Computed values

TiTaO<sub>4</sub> [No. 109] by r2SCAN+U → largest atomic moment 0.68 μB, magnetisation 0.00 T, lead of parallel spins over the best other order -2 meV per magnetic atom
La<sub>3</sub>BeTiS<sub>7</sub> [No. 173] by r2SCANh (remark: the magnetic order is undecided) → largest atomic moment 0.62 μB, magnetisation 0.00 T
Lu5Zr3Co16 [P3m1] by r2SCAN meta-GGA → largest atomic moment 1.69 μB, magnetisation 0.63 T, size of the spin polarisation at Fermi level 33 %, lead of parallel spins over the best other order 10 meV per magnetic atom
NiNb2O6 [P42/mnm] by r2SCAN+U → largest atomic moment 1.70 μB, magnetisation 0.00 T, lead of parallel spins over the best other order -4 meV per magnetic atom
LiAgV<sub>2</sub>Te<sub>3</sub> [No. 186] by r2SCAN meta-GGA → largest atomic moment 2.62 μB, magnetisation 0.00 T, lead of parallel spins over the best other order -91 meV per magnetic atom
YMnFeO<sub>5</sub> [No. 55] by r2SCAN+U → largest atomic moment 3.83 μB, magnetisation 0.26 T, lead of parallel spins over the best other order -44 meV per magnetic atom